Computed values

With RPBE on r2SCAN+rVV10 geometries, we obtain for a ferroelectric o-phase (Pca21) Hf<sub>0.5</sub>Zr<sub>0.5</sub>O<sub>2</sub> (001) layer between two grounded Mo (110) contacts (8 cation planes thick, ordered alloy, bcc Mo strained to fit the film, abrupt single-domain model, polarization counted from cubic fluorite, with 1/2 O added and 1/2 H added for each outermost cation at its top interface, at the bottom electrode) (remark: the same calculation in r2SCAN+rVV10 missed its lab check; includes any change in the interface's bonding) an n-type SBH difference between polarization states (away from minus toward the electrode) of 0.18 eV.
With RPBE on r2SCAN+rVV10 geometries, we obtain for a shorted capacitor of polar (Pca21) Hf0.5Zr0.5O2 (001) between W(110) electrodes (8 cation planes thick, ordered alloy, at +1% biaxial strain, bcc W strained to fit the film, abrupt single-domain model, polarization counted from cubic fluorite) (remark: the same calculation in r2SCAN+rVV10 missed its lab check; includes any change in the interface's bonding) an n-type SBH difference between polarization states (away from minus toward the electrode) of -0.28 eV.
Calculations on a ferroelectric o-phase (Pca21) Hf<sub>0.5</sub>Zr<sub>0.5</sub>O<sub>2</sub> (111) layer between two grounded Ru (0001) contacts (6 cation planes thick, ordered alloy, hcp Ru strained to fit the film, abrupt single-domain model, polarization counted from cubic fluorite, with 1 O added for each outermost cation at its top interface, at the top electrode) with PBEsol on r2SCAN+rVV10 geometries (remark: the same calculation in r2SCAN+rVV10 missed its lab check; includes any change in the interface's bonding) yield an n-type SBH difference between polarization states (away from minus toward the electrode) of -0.03 eV.
With RPBE on r2SCAN+rVV10 geometries, we obtain for a shorted capacitor of polar (Pca21) ZrO2 (001) between V-ended VN(111) electrodes (8 cation planes thick, rock-salt VN strained to fit the film, abrupt single-domain model, polarization counted from cubic fluorite) (remark: the same calculation in r2SCAN+rVV10 missed its lab check; the electrode is strained by up to 5.0%; includes any change in the interface's bonding) an n-type SBH difference between polarization states (away from minus toward the electrode) of -0.21 eV.
Calculations on ferroelectric t-PbTiO<sub>3</sub>(001) (P4mm) between (001)-oriented platinum plates with no voltage across them (21 cation planes thick, ending in PbO, fcc Pt strained to fit the film, abrupt single-domain model) with PBEsol with a finer k-mesh on r2SCAN+rVV10 geometries (remark: the same calculation in r2SCAN+rVV10 missed its lab check; includes any change in the interface's bonding) yield an n-type SBH difference between polarization states (away from minus toward the electrode) of 0.32 eV.
With r2SCAN+rVV10, we obtain for a shorted ferroelectric capacitor with P4mm BaTiO<sub>3</sub>(001) meeting the terminal Ir plane of IrAl(001) at both interfaces (16 cation planes thick, ending in TiO2 below and BaO above, CsCl-type IrAl strained to fit the film, abrupt single-domain model, at the top electrode) (remark: this method missed its lab check; the electrode is strained by up to 6.2%; carriers spilled into the film in r2SCAN+rVV10, so barriers and fields reflect a pinned band edge, not the interface; includes any change in the interface's bonding) an n-type SBH difference between polarization states (away from minus toward the electrode) of -0.97 eV, a thick-film-scaled ΔΦ<sub>B</sub> for electrons (P away from electrode − P toward electrode) of -0.93 eV and a λ<sub>eff</sub> of -0.119 Å.
With RPBE on r2SCAN+rVV10 geometries, we obtain for a shorted capacitor of polar (Pca21) Hf0.5Zr0.5O2 (001) between Ti-ended TiN(111) electrodes (8 cation planes thick, ordered alloy, rock-salt TiN strained to fit the film, abrupt single-domain model, polarization counted from cubic fluorite, with 1/2 F added for each outermost cation at its top interface, at the top electrode) (remark: the same calculation in r2SCAN+rVV10 missed its lab check; sensitive to spin; includes any change in the interface's bonding) an n-type SBH difference between polarization states (away from minus toward the electrode) of -0.17 eV.
Calculations on a shorted capacitor of tetragonal (P4mm) PbTiO3 (001) between SrO-ended SrRuO3(001) electrodes (17 cation planes thick, ending in TiO2, at -3% biaxial strain, cubic perovskite SrRuO3 strained to fit the film, abrupt single-domain model) with LDA on r2SCAN+rVV10 geometries (remark: the same calculation in r2SCAN+rVV10 missed its lab check; sensitive to spin; carriers spilled into the film in r2SCAN+rVV10, so barriers and fields reflect a pinned band edge, not the interface; includes any change in the interface's bonding) yield an n-type SBH difference between polarization states (away from minus toward the electrode) of 2.31 eV.
With TASK on r2SCAN+rVV10 geometries, we obtain for a w-Al<sub>0.67</sub>Sc<sub>0.33</sub>N(0001) capacitor (Pt(111) electrodes, shorted, V = 0) (8 cation planes thick, ordered alloy with zigzag chains of the rarer cation, at -2% biaxial strain, fcc Pt strained to fit the film, abrupt single-domain model) (remark: the same calculation in r2SCAN+rVV10 missed its lab check; includes any change in the interface's bonding) an n-type SBH difference between polarization states (away from minus toward the electrode) of -0.42 eV.
With PBEsol on r2SCAN+rVV10 geometries, we obtain for a slab of hexagonal wurtzite AlN(0001) in contact on both sides with the (0001) surface of short-circuited ruthenium electrodes (10 cation planes thick, hcp Ru strained to fit the film, abrupt single-domain model) (remark: the same calculation in r2SCAN+rVV10 missed its lab check; sensitive to the k-mesh; includes any change in the interface's bonding) an n-type SBH difference between polarization states (away from minus toward the electrode) of -0.19 eV.
With LDA on r2SCAN+rVV10 geometries, we obtain for a shorted capacitor of polar (Pca21) Hf0.5Zr0.5O2 (111) between Ir(111) electrodes (8 cation planes thick, ordered alloy, fcc Ir strained to fit the film, abrupt single-domain model, polarization counted from cubic fluorite) (remark: the same calculation in r2SCAN+rVV10 missed its lab check; includes any change in the interface's bonding) an n-type SBH difference between polarization states (away from minus toward the electrode) of -0.12 eV.
With PBEsol on r2SCAN+rVV10 geometries, we obtain for a shorted capacitor of tetragonal (P4mm) KNbO3 (001) between Ru-ended RuAl(001) electrodes (17 cation planes thick, ending in KO, CsCl-type RuAl strained to fit the film, abrupt single-domain model) (remark: the same calculation in r2SCAN+rVV10 missed its lab check; the electrode is strained by up to 5.8%; sensitive to the k-mesh; carriers spilled into the film in r2SCAN+rVV10, so barriers and fields reflect a pinned band edge, not the interface; includes any change in the interface's bonding) an n-type SBH difference between polarization states (away from minus toward the electrode) of 0.39 eV.